Simulation summary

Formula; Space group; Functional; Remark; ΔHf [eV/atom]
Rh₄Pd; #71; PET-OMat-S (machine-learned potential); -; 0.04
MgAl₂GeO₆; #15; r2SCAN; doubtful: it includes the strain energy of another functional's geometry; -2.77